Within LAK + Boltzmann transport with a constant mean free path, orthorhombic YGe3 (Cmcm) (r2SCAN structure, axes c < a < b) (remark: the same calculation in r2SCAN missed its lab check; so anisotropic that a polycrystal's value can lie far from the mean) is found to have a Hall carrier concentration n_H at 295 K (from the magnitude of the mean R_H) of 14.7 ×10²² cm⁻³ and a Hall mobility per nm of mean free path at 295 K of 0.261 cm²/(V s).

hexagonal PbTa3S6 (P63/mcm) (r2SCAN structure) was studied in LAK + Boltzmann transport with a constant mean free path (remark: the same calculation in r2SCAN missed its lab check; so anisotropic that a polycrystal's value can lie far from the mean), where its Hall carrier concentration n_H at 295 K (from the magnitude of the mean R_H) equals 0.548 ×10²² cm⁻³ and its Hall mobility per nm of mean free path at 295 K equals 2.93 cm²/(V s).

Within r²SCAN+SOC + Boltzmann transport with a constant mean free path, tetragonal LaNi2B2C (I4/mmm) (r2SCAN structure) (remark: the same calculation in r2SCAN missed its lab check) is found to have a Hall carrier concentration n_H at 295 K (from the magnitude of the mean R_H) of 8.06 ×10²² cm⁻³ and a Hall mobility per nm of mean free path at 295 K of 0.623 cm²/(V s).

tetragonal CaIrSi3 (I4mm) (r2SCAN structure) was studied in LAK + Boltzmann transport with a constant mean free path (remark: the same calculation in r2SCAN missed its lab check), where its Hall carrier concentration n_H at 295 K (from the magnitude of the mean R_H) equals 3.20 ×10²² cm⁻³ and its Hall mobility per nm of mean free path at 295 K equals 1.25 cm²/(V s).